optB88-vdW on rev-vdW-DF2 geometries predicts that an ordered monolayer of the carboxylic acid C9H18O2 (R-COOH → RCOO* + ½ H2, R = octyl) on pristine (111) facet of Al (3.63 molecules/nm², 1 per cell) (remark: this kind of calculation missed its lab check; such changes were mostly too negative; noisy by about 0.05 eV; a thicker slab binds a little more weakly) has a change in work function on coating of -1.46 eV.

rev-vdW-DF2 gives an ordered monolayer of the phosphonic acid C11H26NO3P (R-PO(OH)2 → RPO3H* + ½ H2, R = 11-aminoundecyl) on pristine (0001) facet of Co (3.81 molecules/nm², 1 per cell) (remark: this kind of calculation missed its lab check; such changes were mostly too negative) a change in work function on coating of -2.45 eV.